DFT results

transition-state theory on rev-vdW-DF2//r²SCAN+rVV10 predicts that the reaction MoCl5 → MoCl4* + Cl* at a full inhibitor layer of acetylacetone (enol) (bound by Hacac → C5H7O2* + ½ H2; 2.7 per nm²) on clean cobalt (0001) surface (A = 1.47 nm², P = 10 Pa) (remark: not checked against measurements; each molecule is taken to wait as the bound ion; from a constrained structure, not a true saddle; the adsorbed precursor is ionized, so this holds only at about one per cell; the top may be a constrained point on the way into the layer; with estimated vibrations) has a Arrhenius activation energy of the reaction from the adsorbed state (400 °C) of 0.55 eV, a log10 of the rate constant of the reaction from the adsorbed state in s⁻¹ (400 °C) of 8.0 and a log10 of the forward rate per site in s⁻¹, ignoring the reverse reaction (400 °C) of 2.9.
LAK + Boltzmann transport with a constant mean free path gives Heusler InPt2Sc (r2SCAN-relaxed structure) (remark: not checked against measurements; the lattice has imaginary phonons at 295 K in one or more functionals) a transverse orbital magnetoresistance Δρ/ρ (averaged over three axes, with field times mean free path at 100 T nm) of 1.2 %, a transverse orbital magnetoresistance Δρ/ρ (averaged over three axes, with field times mean free path at 1000 T nm) of 33 %, a longitudinal orbital magnetoresistance Δρ/ρ (averaged over three axes, with field times mean free path at 100 T nm) of 0.37 % and a longitudinal orbital magnetoresistance Δρ/ρ (averaged over three axes, with field times mean free path at 1000 T nm) of 8.7 %.
r²SCAN-D4//ωB97X-D3(BJ) gives gaseous AgCl(PMe3) (name: chloro(trimethylphosphine)silver) (remark: not checked against measurements) a vertical ionization energy of 8.72 eV and an adiabatic ionization energy of 8.45 eV.
HSE06 on r²SCAN geometries gives an O atom (bonded to 3 In and 1 Zn; 2.87 Å from the defect) at an O vacancy holding one H (charge +1; as H on metal; the missing O was bonded to 1 In, 1 Ga and 2 Zn; nearest metals In at 1.9 Å, Zn at 2.0 Å, Zn at 2.1 Å, Ga at 2.2 Å and Ga at 3.6 Å) in amorphous In-Ga-Zn oxide (In:Ga:Zn = 2:1:1) (remark: such values missed their lab check; a learned potential made the glass) a quadrupole coupling C_Q of ¹⁷O of -1.85 MHz.
r²SCAN+rVV10 gives SiCl4 adsorbed on fluorinated rutile SnO2(110), with 4.7 terminal F and 4.7 bridging F per nm² (coverage 0.78 per nm², intact) (remark: at best metastable, as a reacted form is lower in r2SCAN+rVV10) a shortest nonbonded distance from adsorbate Cl to surface F of 3.03 Å and a largest change in Si-Cl bond length on adsorption of 0.006 Å.
DD-r²SCAN predicts that a vacancy of Si in Si2N2O [Cmc21] (net spin 1 μB at charge -3 and 0 μB at charge -4) (remark: an unsure charge correction; such values missed their lab check) has a relaxation energy (charge -3, from the geometry of charge -4) of 1.02 eV, a Huang Rhys factor (charge -3, from the geometry of charge -4) of 17, an effective phonon energy (charge -3, along the -3/-4 configuration coordinate) of 51 meV, a relaxation energy (charge -4, from the geometry of charge -3) of 1.11 eV, a Huang Rhys factor (charge -4, from the geometry of charge -3) of 18 and an effective phonon energy (charge -4, along the -3/-4 configuration coordinate) of 55 meV.
r2SCAN meta-GGA gives an O atom (bonded to 3 In; to 3 In and 1 Zn without the defect; 2.49 Å from the defect) at interstitial H (charge -1; as H on metal; nearest metals Zn at 1.6 Å, Zn at 1.8 Å, In at 2.9 Å, Zn at 3.0 Å and In at 3.3 Å) in amorphous oxide with a metal composition of In:Ga:Zn = 1:1:4 (remark: such values missed their lab check; a learned potential made the glass; usually not the lowest form at this charge) a quadrupole coupling C_Q of ¹⁷O of 4.42 MHz and a field-gradient asymmetry η of 0.32.
a collision-limit estimate on ωB97M(2)//PBE0-D3(BJ) gives the gas-phase reaction Sr(iPr-fmd)2 → Sr(iPr-fmd) + iPr-fmd (iPr-fmd: N,N'-diisopropylformamidinato) (remark: not checked against measurements) a log10 of an upper bound on the high-pressure rate constant in s⁻¹ (200 °C) of -25.5, a log10 of an upper bound on the high-pressure rate constant in s⁻¹ (300 °C) of -17.4 and a log10 of an upper bound on the high-pressure rate constant in s⁻¹ (400 °C) of -11.7.
ωB97M-V/SMD//B3LYP-D4 predicts that SiGe oxide etching by OH⁻(aq) (cluster GeF3-OSiH3, Ge-O bond broken) (3 extra explicit H2O, [etchant] = 1 M, associative pathway) (remark: this method missed its lab check) has a Gibbs energy of the fourth transition state relative to the separated reactants (Ge-O breaks, 25 °C) of -98.6 kJ/mol and a Gibbs energy of the product complex relative to the separated reactants (25 °C) of -113.5 kJ/mol.
r²SCAN on r²SCAN+rVV10 geometries predicts that a surface O atom (bonded to Si, and to Si of the adsorbate; level with the adsorbate-free surface's top heavy atom) beside the adsorbed product of the step O-SiMe2(NMe2)* + O3 → O-SiMe2(NMeCH2-OOOH)* (earlier: SiMe2(NMe2)2 binds at O-H and loses NMe2 as HNMe2) on α-cristobalite SiO2(101) slab with single (Q3) silanols at a coverage of 4.9 nm⁻² (surface coverage 0.61 nm⁻²) (remark: the product may have lower forms) has a Bader charge of O (ground state) of -1.63 e and a Bader charge of O (with the core hole, counting its charge) of -0.91 e.
scalar-relativistic r²SCAN predicts that a two-atom system of uncharged Ar and Sc in free space (lowest electronic state found, positive when Sc carries the partial positive charge) has a dipole moment (0.5 Å apart) of 3.17 D, a dipole moment (0.6 Å apart) of 0.41 D, a dipole moment (0.7 Å apart) of 0.54 D, a dipole moment (0.8 Å apart) of 0.97 D, a dipole moment (0.9 Å apart) of 1.04 D and a dipole moment (1 Å apart) of 0.88 D.
scalar-relativistic r²SCAN predicts that a two-atom system of uncharged H and Re in free space (lowest state identified, atoms colliding head-on, vs. initial relative kinetic energy) (remark: not checked against measurements; lacks spin-orbit coupling, which matters here) has a distance of closest approach (at 1 eV) of 1.183 Å, a distance of closest approach (at 3 eV) of 1.107 Å, a distance of closest approach (at 10 eV) of 0.953 Å, a distance of closest approach (at 30 eV) of 0.762 Å and a distance of closest approach (at 100 eV) of 0.545 Å.
B2GP-PLYP-D3(BJ)//ωB97X-D3(BJ) predicts that dissociative electron attachment to gas-phase SbO(OH) yielding Sb(OH)⁻ + O (remark: not checked against measurements) has a thermochemical threshold energy at 0 K of 3.85 eV.
rev-vdW-DF2 on r²SCAN+rVV10 geometries predicts that free-standing defect-free H-phase MoS2 monolayer with one Li adatom, at 2% biaxial tensile strain (remark: the same calculation in r2SCAN+rVV10 missed its lab check; the saddle is unconfirmed) has an energy relative to the free atom (at the transition state for passing through) of 1.98 eV.
transition-state theory on rev-vdW-DF2//r²SCAN+rVV10 gives tricarbonyl(trimethylenemethane)ruthenium adsorbed on a full inhibitor layer of acetic acid (bound by AcOH + OH* → C2H3O2* + H2O; 4.1 per nm²), less one molecule per cell, on amorphous TiO2 with 4.1 OH per nm² (1.46 nm² cell) (remark: not checked against measurements; one patch of a glass that a learned potential made; with estimated vibrations) a Arrhenius activation energy of molecular desorption (250 °C) of 0.58 eV, a log10 of the rate constant of molecular desorption in s⁻¹ (150 °C) of 10.6, a log10 of the rate constant of molecular desorption in s⁻¹ (250 °C) of 12.0 and a log10 of the rate constant of molecular desorption in s⁻¹ (350 °C) of 12.8.
optB88-vdW on rev-vdW-DF2 geometries gives an ordered monolayer of the sulfonic acid C4H10O3S (R-SO3H → RSO3* + ½ H2, R = butyl) on bare Ru(0001) (3.97 molecules per nm², 1 per cell) (remark: not checked against measurements; noisy by about 0.05 eV) a work function of the uncoated surface of 5.32 eV.
B2GP-PLYP-D3(BJ)//ωB97X-D3(BJ) predicts that the loss of OH from GeF3(OH) to give GeF3 in the gas phase (remark: not checked against measurements) has a bond dissociation energy at 0 K of 4.42 eV.
transition-state theory on rev-vdW-DF2//r²SCAN+rVV10 predicts that the reaction C4H9S* + H2 → BuSH + H* at a full inhibitor layer of butanethiol (bound by BuSH + OH* → C4H9S* + H2O; 5.6 per nm²) on Cu2O(100) with 5.6 bridging OH/nm² (model of native copper oxide) (A = 1.43 nm², P = 10 Pa) (remark: r2SCAN+rVV10 missed its lab check on layers' densities and losses; a higher saddle may lie on the way) has a log10 of the net rate per site in s⁻¹, ignoring competing reactions (150 °C) of -17.3, a log10 of the net rate per site in s⁻¹, ignoring competing reactions (250 °C) of -13.4, a log10 of the net rate per site in s⁻¹, ignoring competing reactions (350 °C) of -10.7 and a log10 of the net rate per site in s⁻¹, ignoring competing reactions (450 °C) of -8.8.
PBE0-D3(BJ) predicts that the gas-phase reaction Ga(Me-amd) → Ga + Me-amd (Me-amd: N,N'-dimethylacetamidinato) has a shortest Ga-N distance to the leaving ligand in the reactant of 2.115 Å, a longest Ga-N distance to the leaving ligand in the reactant of 2.124 Å, a total Wiberg-Mayer bond order to the leaving ligand of 1.06, a Bader charge on the leaving ligand in the reactant of -0.64 e and an electronic dissociation energy to unrelaxed fragments of 381 kJ/mol.
ωB97M-V/C-PCM//B3LYP-D4 gives the aqueous cleavage of the Si-O bond of Si(OH)2-O in the ring Si(OH)2O(Si(OH)2O)2 (a cluster model of strained SiO2) by H3PO4 (3 extra explicit H2O, [etchant] = 1 M, associative pathway) (remark: this method missed its lab check) a Gibbs energy barrier at 25 °C (largest rise from the reactants or any minimum reached first) of 75.7 kJ/mol and a log10 of the Eyring rate per bond in s⁻¹ (25 °C, 1 mol/L of etchant) of -0.5.
RPBE//rev-vdW-DF2 predicts that SiH2* → SiH* + H* on W(110) (remark: not checked against measurements) has a reaction energy (each species adsorbed separately) of -0.44 eV.
r²SCAN ΔSCF on r²SCAN+rVV10 geometries gives a surface Si atom (bonded to Si and 2 Ge, and to O of the adsorbate; 0.1 Å below the adsorbate-free surface's top heavy atom) beside reacted HCOOH (turned into CH3O2 (with H from the slab, on Si)) on (100)-oriented Si0.5Ge0.5 in the 2×1 dimer reconstruction with one chemisorbed H at every dimer atom (surface coverage 0.82 nm⁻²) (remark: one random arrangement of the alloy; other products may be lower) a core-level Si 2p3/2 binding energy (from the vacuum level of the adsorbate-free surface, calibrated to one measured line) of 104.78 eV, a core-level Si 2p3/2 binding-energy shift (relative to the substrate's own line) of 0.83 eV, an initial-state part of the Si 2p3/2 shift (relative to the substrate's own line) of 0.48 eV and a final-state (screening) part of the Si 2p3/2 shift (relative to the substrate's own line) of 0.35 eV.
r2SCAN meta-GGA gives an O atom (bonded to 1 In, 1 Ga and 2 Zn; 3.75 Å from the defect) at interstitial H (charge -1; as a hydroxyl; nearest metals Zn at 2.4 Å, Ga at 2.4 Å, Zn at 2.5 Å, In at 2.7 Å and In at 2.8 Å) in InGaZnO4 in the amorphous phase (remark: such values missed their lab check; a learned potential made the glass; metals trap two of the electrons, and in HSE06 such forms are almost never as stable as charge +1) a quadrupole coupling C_Q of ¹⁷O of -2.99 MHz and a field-gradient asymmetry η of 0.74.
rev-vdW-DF2 on r²SCAN+rVV10 geometries predicts that one magnesium atom on a suspended hexagonal BN single layer with a four-atom nanopore centred on a missing N site, its three neighbours also missing (remark: the same calculation in r2SCAN+rVV10 missed its lab check) has a binding energy (at its deepest site, against the free atom, positive if bound) of 5.21 eV and an energy relative to an adatom on the pristine sheet (at its deepest site) of -5.06 eV.